DFT results

compound & symmetry & theory & result \\
\hline
YbPtGa & Pnma & r2SCAN & elastic stiffness C11 133 GPa; elastic stiffness C12 79.2 GPa; elastic stiffness C13 74.4 GPa; elastic stiffness C22 162 GPa; elastic stiffness C23 109 GPa; elastic stiffness C33 156 GPa \\
BaMg9In3 & C2/m & r2SCAN & elastic stiffness C46 0.6 GPa \\